Calculated properties

According to r2SCAN+rVV10, the band of the bend of GeH bonded to three Si (2 modes per cell) at the reacting site after the step SiH4(g) → SiH3* + H* (at neighbouring atoms of two dimers in one row (bare Ge and bare Ge)) on clean Si(001)-(2×1) surface (A_cell = 2.4 nm²) (remark: the product may have lower forms) has a harmonic wave number of the lowest-energy mode in the band of 567 cm^-1 and a harmonic wavenumber of the highest mode in the band of 575 cm^-1.
According to r2SCAN+rVV10, the band of the Si-O stretch of OH bonded to Si (mixed with the bend of OH bonded to Si; motion of the slab's own bonds; 3 modes per cell) at the reacting site before the step Hf-O-H* + ZrCl4 → Hf-O-ZrCl3* + HCl (earlier: HfCl4 binds at O-H and loses Cl as HCl, then H2O replaces the grafted group's Cl with OH, releasing HCl (three times)) on hydroxylated (101) face of α-cristobalite SiO2 with 4.9 OH nm⁻² present as single silanols (A_cell = 1.6 nm²) (remark: such values missed their lab check in r2SCAN+rVV10) has a harmonic wave number of the lowest-energy mode in the band of 911 cm^-1 and a harmonic wavenumber of the highest mode in the band of 962 cm^-1.